At the r2SCAN level, a ruthenium-for-indium substitution in ordered In0.25Al0.75P (space group P-43m) (ordered alloy) shows a ruthenium Bader net charge at a total defect charge of +1 of 0.25 e, a ruthenium Bader net charge at a total defect charge of 0 of 0.23 e, a ruthenium Bader net charge at a total defect charge of -1 of 0.19 e and a ruthenium Bader net charge at a total defect charge of -2 of 0.12 e.